Computed values

According to TASK on r2SCAN geometries, P63mc 4H-SiC with 6.25% Bi occupancy of the C sublattice (3.0×10²¹ cm⁻³) (periodic array of neutral dopants, site beside 4 Si (hexagonal), at the undoped r2SCAN lattice, site symmetry 3m, no spin-orbit coupling) (remark: not checked against measurements; another form is close in energy, and other methods may prefer it; the valence band edge is ill-defined) has a calculated mean energy of the majority-spin Bi p level in the gap (above the valence band edge) of 0.24 eV, a calculated bottom of the majority-spin Bi p level in the gap (above the valence band edge) of -0.040 eV, a calculated top of the majority-spin Bi p level in the gap (above the valence band edge) of 0.54 eV, an electron occupancy of the spin-up (majority) Bi p level in the gap of 100 % and a share on Bi of the majority-spin Bi p level in the gap of 34 %.